At the r2SCAN+SOC level, a neutral missing vanadium atom (next to 4 Ru and 4 V) in TaV2Ru (F-43m) (calculated in a cell of 32 atoms) shows a density of states within about 0.4 eV of the Fermi energy of 0.895 states/eV per atom.

According to r2SCAN-L, BaSr2Ag3O6 (C2/m) has a density of states within about 0.4 eV of the Fermi energy of 0.177 states/eV per atom.

According to PBEsol, Ag4Cu (C2/m) has a density of states within about 0.2 eV of the Fermi energy of 0.263 states/eV per atom.

At the r2SCAN level, Au substituting for Si in β-Si3N4 (P63/m) (1 in 18) (remark: doubtful: two programs disagree under PBEsol) shows a net spin magnetic moment per cell of 1 Bohr magnetons and a maximum local spin moment of 0.243 Bohr magnetons.